Task: estimate the r2SCAN result for Lu replacing Sb in Sb<sub>2</sub>Se<sub>2</sub>Te (space group R-3m) (1 out of 14) (remark: doubtful: it includes the strain energy of another functional's geometry).
Answer: substitution energy E<sub>sub</sub> -4.06 eV

Task: estimate the HSE06 result for Cu<sub>2</sub>Nb(11-20) surface (space group P6/mmm) (d<sub>slab</sub> = 4.2 Å).
Answer: vacuum work function 4.50 eV

Task: estimate the HSE06 result for ThNa<sub>2</sub>K<sub>2</sub>O<sub>4</sub> (space group C2/m).
Answer: cell parameter a 12.69 Å, b-axis length 3.717 Å, lattice parameter c 8.905 Å, mass per unit volume 4.160 g/cc, average nearest-neighbour interatomic distance 2.395 Å and lattice angle β of the conventional cell 127.0 °

Task: estimate the r2SCAN+D3(BJ) result for an atomically thin sheet of CaSb<sub>2</sub>O<sub>4</sub> (space group C2/m) (1 ML).
Answer: directionally averaged hole effective mass (harmonic mean) 0.913 m₀

Task: estimate the SCAN+rVV10 result for Ge<sub>2</sub>BiSb<sub>3</sub>Te<sub>8</sub> (space group Cm) (remark: doubtful: it includes the strain energy of another functional's geometry).
Answer: E<sub>f</sub> -0.07 eV atom⁻¹

Q: What does PBEsol give for S substituting for Cl (2-fold site) in KMnCl3 (space group I4/mcm) (1 in 24)?
A: The substitution energy E<sub>sub</sub> is 2.10 eV.

Task: estimate the OFR2 result for AlAu<sub>2</sub>Pd<sub>3</sub>(010) surface (space group Cmmm) (d<sub>slab</sub> = 18.6 Å).
Answer: vacuum work function 4.88 eV

Task: estimate the vdW-DF3-opt1 result for a (001) surface slab of NbZr<sub>4</sub>C<sub>4</sub> (approximately 9 Å thick, indexed in the unit cell of the ordered structure).
Answer: vacuum work function 3.76 eV

Q: What does r2SCAN give for Be replacing Si in CrB-type scandium monosilicide (with 5% beryllium)?
A: The average DOS within approximately ±0.4 eV of the Fermi level is 0.502 states/eV per atom.

Q: What does PBEsol give for a (110) surface slab of Mn<sub>3</sub>Ta<sub>2</sub>Hf (roughly 9 angstroms thick)?
A: The net spin moment is 0.40 μB/atom.

Task: estimate the HSE06 result for a (10-10) film of Ti6NiAs2 (about 12 Å thick (on the ordered crystal's own axes), with Nb for the outermost Ti).
Answer: average DOS within approximately ±0.2 eV of the Fermi level 0.693 states/eV per atom

Q: What does r2SCAN give for Bi<sub>2</sub>LaSb<sub>2</sub>(001) surface (space group Cmcm) (d<sub>slab</sub> = 4.7 Å)?
A: The vacuum work function is 3.49 eV.

Task: estimate the PBEsol result for Li replacing Ni in Al<sub>4</sub>NiRh<sub>2</sub>Ru (space group Amm2) (1 out of 4).
Answer: average DOS within approximately ±0.4 eV of the Fermi level 0.333 states/eV per atom

Q: What does N12 give for In replacing Ga in AlGaCuHf (space group Pmmm) (1 out of 8)?
A: The average DOS within approximately ±0.4 eV of the Fermi level is 0.356 states/eV per atom.

Task: estimate the PBEsol result for a neutral Re vacancy in ReRb<sub>2</sub>Cl<sub>6</sub> (space group Fm-3m) (36-atom simulation cell, with respect to the elemental phases) (remark: not the ground state).
Answer: defect formation enthalpy ΔH<sub>f</sub> 5.71 eV

Q: What does r2SCAN give for In substituting for Pb (site 3 of 3) in Pb3SSeTe (space group Imm2) (6.67% In)?
A: The calculated max. energy gap near E<sub>F</sub> is 0.253 eV and the calculated ε(lowest unoccupied) − ε(highest occupied) is 0.000 eV.

Task: estimate the r2SCAN+SOC result for Rb substituting for Ba (site 1 of 2) in Ba4GaTaO8 (space group Cmmm) (25% Rb).
Answer: net spin magnetisation per cell 0.988 μB, highest spin magnetic moment among all atomic sites 0.463 μB and magnitude of the largest atomic orbital magnetic moment 0.004 μB

Q: What does r2SCAN give for Si<sub>2</sub>CGe(010) surface (space group Cm) (d<sub>slab</sub> = 6.6 Å)?
A: The γ<sub>surf</sub> is 1.26 J/m².

Q: What does BLYP give for the (001) surface of lacunar spinel V4GeSe8 (space group F-43m) (10.0 Å film) (remark: doubtful: it includes the strain energy of another functional's geometry)?
A: The γ<sub>surf</sub> is -0.07 J/m².

Task: estimate the PBEsol+D3(BJ) result for a neutral Sr-on-Ca antisite defect in CaSrSi (space group P31m) (27-atom simulation cell, with respect to the elemental phases) (remark: doubtful: it includes the strain energy of another functional's geometry).
Answer: defect formation enthalpy ΔH<sub>f</sub> 0.16 eV

Q: What does PBE0 give for HgMg<sub>3</sub>Te<sub>2</sub>Se<sub>2</sub> (space group Cmm2)?
A: The cell volume per atom is 30.4 Å³ per atom.

Q: What does HSE06 give for YAg5 (space group F-43m)?
A: The average DOS within approximately ±0.4 eV of the Fermi level is 0.440 states/eV per atom.

Q: What does HISS give for Mo<sub>2</sub>W<sub>2</sub>Ta(10-11) surface (space group R-3m) (d<sub>slab</sub> = 11.2 Å)?
A: The vacuum work function is 3.60 eV.

Task: estimate the r2SCAN result for ZnCd<sub>3</sub>S<sub>2</sub>Te<sub>2</sub> (space group Pm).
Answer: cell parameter a 6.103 Å, b-axis length 4.318 Å and lattice parameter c 8.602 Å